Simulation summary

[vdW-DF] ZnCd₄STe₄ (Imm2): hole mass (harmonic mean over directions) = 0.205 m_e
[DFT-PBEsol] Mo3WOs2Te8 (P1) (remark: doubtful: the gap is so narrow that the bands may be inverted): hole mass (harmonic mean over directions) = 0.567 m_e
[DFT-r2SCAN] Sn₃In₃SrBa₂H₃ (R3): hole mass (harmonic mean over directions) = 0.083 m_e, energy of mixing from BaInSnH and SrInSnH in the P3m1 structure = 0.300 meV/atom
[DFT-r2SCAN] SrAg2GeS4 (I222): hole mass (harmonic mean over directions) = 0.437 m_e
[DFT-r2SCAN] Tl₂CaI₄ (C2/m): hole mass (harmonic mean over directions) = 0.523 m_e
[HSE12s] Ca2MnBr6 (C2/m) (remark: doubtful): hole mass (harmonic mean over directions) = 1.456 m_e
[DFT-r2SCAN] BaHBr₂ (P2/m) (remark: doubtful): hole mass (harmonic mean over directions) = 0.980 m_e
[DFT-PBEsol] Zn₃Mg₂SSe₄ (Cm): hole mass (harmonic mean over directions) = 0.364 m_e, shear modulus (Hill average) = 22.22 GPa, Young's modulus (Hill average) = 59.27 GPa, Poisson's ratio (Hill average) = 0.334, longitudinal speed of sound in a polycrystal = 4.572 km/s
[r²SCAN+SOC] TlHfS2F (P21/m) (remark: doubtful): hole mass (harmonic mean over directions) = 0.667 m_e
[DFT-r2SCAN] GaIn₃TeSe₂S (Pm): hole mass (harmonic mean over directions) = 0.272 m_e
[DFT-PBEsol] Hf3ZrNi4Ga2Bi2 (C2): hole mass (harmonic mean over directions) = 0.575 m_e
[DFT-PBEsol] BeCsF₃ (P2₁2₁2₁) (remark: doubtful): hole mass (harmonic mean over directions) = 5.884 m_e
[DFT-r2SCAN] CdV₂Cl₆ (C2/m) (remark: not the ground state; doubtful): hole mass (harmonic mean over directions) = 5.411 m_e
[SCAN+rVV10] RbCsH₂BrCl₃ (C2): hole mass (harmonic mean over directions) = 1.597 m_e, energy of mixing from CsRbH2Cl4 and CsRbH2Br4 in the I422 structure = -1.216 meV/atom
[DFT-PBEsol] OsK₂Cs₂O₄ (C2/m) (remark: doubtful): hole mass (harmonic mean over directions) = 4.298 m_e
[DFT-HSE06] ZnInLaTe₃ (P2₁/m): hole mass (harmonic mean over directions) = 0.463 m_e, shear modulus (Hill average) = 12.51 GPa, Young's modulus (Hill average) = 30.34 GPa, Poisson's ratio (Hill average) = 0.212, longitudinal speed of sound in a polycrystal = 2.523 km/s, transverse speed of sound in a polycrystal = 1.525 km/s